Calculated properties

[ωB97X-D3(BJ)] MoBr₄ + AlCl₃ → MoBr₃Cl + AlBrCl₂ (gas-phase ligand exchange): Mo-Br distance (reacting bond in the first reactant) = 2.36 Å, Mo-Br Mayer bond order (reacting bond in the first reactant) = 1.17, Hirshfeld charge on the Mo in the first reactant = 0.49 e, Al-Cl distance (reacting bond in the second reactant) = 2.07 Å, Al-Cl Mayer bond order (reacting bond in the second reactant) = 1.27, Hirshfeld charge on the Al in the second reactant = 0.54 e
[ωB97X-D3(BJ)] gas-phase reaction MoO2Br2 + Si(OH)(CH3)(OSiH3)2 → MoO2(OSi(CH3)(OSiH3)2)Br + HBr, second reactant: a molecular model of a silanol beside a methyl; surface modeled: a low-k organosilicate: Mo-Br distance (reacting bond in the first reactant) = 2.38 Å, Mo-Br Mayer bond order (reacting bond in the first reactant) = 1.03, Hirshfeld charge on the Mo in the first reactant = 0.83 e, H-O distance (reacting bond in the second reactant) = 0.96 Å, H-O Mayer bond order (reacting bond in the second reactant) = 0.93
[ωB97X-D3(BJ)] gaseous MoBr2(CO)3⁺, doublet, cation of: dibromotricarbonylmolybdenum: Mo-Br distance (center to ligand) = 2.353 Å, shortest Mo-C distance (center to ligand) = 2.090 Å, longest Mo-C distance (center to ligand) = 2.141 Å, Br-Mo-Br angle = 136 degrees, smallest Br-Mo-C angle = 89 degrees, largest Br-Mo-C angle = 112 degrees
[ωB97X-D3(BJ)] gaseous MoBr(CO)4, name: bromotetracarbonylmolybdenum: Mo-Br distance = 2.476 Å, shortest Mo-C distance (center to ligand) = 1.988 Å, longest Mo-C distance (center to ligand) = 2.110 Å, smallest Br-Mo-C angle = 89 degrees, largest Br-Mo-C angle = 134 degrees, smallest C-Mo-C angle = 84 degrees
[ωB97X-D3(BJ)] entrance-channel complex of the gas-phase MoO₂Br₂ + AlI₃ → MoO₂BrI + AlBrI₂ exchange reaction, singlet spin state: Mo-Br distance (bond that the reaction breaks) = 2.37 Å, Mo-Br Mayer bond order (bond that the reaction breaks) = 1.17, Al-I distance (bond that the reaction breaks) = 2.53 Å, Al-I Mayer bond order (bond that the reaction breaks) = 0.80, Mo-I distance (bond that the reaction forms) = 3.13 Å, Mo-I Mayer bond order (bond that the reaction forms) = 0.49
[ωB97X-D3(BJ)] abstraction reaction MoO₂Br₂ + SiH₃ → MoO₂Br + SiH₃Br in the gas phase: Mo-Br distance (reacting bond in the first reactant) = 2.38 Å, Mo-Br Mayer bond order (reacting bond in the first reactant) = 1.03, Hirshfeld charge on the Mo in the first reactant = 0.83 e
[ωB97X-D3(BJ)] product adduct in the gas-phase ligand-exchange reaction of MoBr₄ with AlH₃ to give MoHBr₃ and AlH₂Br, multiplicity = 3: Mo-Br distance (bond that the reaction breaks) = 4.11 Å, Mo-Br Mayer bond order (bond that the reaction breaks) = 0.02, Al-H distance (bond that the reaction breaks) = 3.35 Å, Al-H Mayer bond order (bond that the reaction breaks) = 0.00, Mo-H distance (bond that the reaction forms) = 1.65 Å, Mo-H Mayer bond order (bond that the reaction forms) = 0.98
[ωB97X-D3(BJ)] gas-phase reaction MoO2Br2 + cyclo[NHSiH2NHSiH2] → MoO2(NHSiH2NHSiH2Br)Br, second reactant: a molecular model of a silazane ring of two Si; surface modeled: silicon nitride: Mo-Br distance (reacting bond in the first reactant) = 2.38 Å, Mo-Br Mayer bond order (reacting bond in the first reactant) = 1.03, Hirshfeld charge on the Mo in the first reactant = 0.83 e